DFT results

| crystal | case | method | remark | specific resistance added to the clean boundary's [fΩ m²] | specific resistance [fΩ m²] | mean electron reflection probability [%] | Landauer conductance per area [×10¹⁵ S/m²] |
|---|---|---|---|---|---|---|---|
| N solute at the Σ9 (114)[11̄0] STGB in bcc W | interstitial solute, areal density 1.17 nm⁻² | PBEsol + spin-orbit coupling + Landauer transport | the same calculation in r2SCAN missed its lab check on pure metals' clean boundaries; may not be converged | -0.030 | 1.56 | 55.8 | 0.3568 |
| B impurity in a Σ5(001) twist boundary of FCC Cu | interstitial solute, areal density 1.56 nm⁻² | r²SCAN + Landauer transport | this method missed its lab check on pure metals' clean boundaries; the solute changed the boundary's structure; may not be converged | 0.034 | 0.192 | 17.5 | 0.9129 |
| Zn-doped Σ9 (114)[11̄0] symmetric tilt grain boundary in fcc Ir | substitutional (Ir replaced), solute loading 3.19 atoms per nm² | LAK + Landauer transport | the same calculation in r2SCAN missed its lab check on pure metals' clean boundaries; a lower structure may exist; may not be converged | 0.116 | 0.686 | 58.1 | 0.8466 |
| substitutional Mg on Ni sites at the Σ3 (111)[11̄0] STGB in CsCl-structured NiAl | with 1.76 solute atoms per square nanometre | LAK + Landauer transport | the same calculation in r2SCAN missed its lab check on pure metals' clean boundaries; may not be converged | 0.055 | 0.773 | 45.4 | 0.5883 |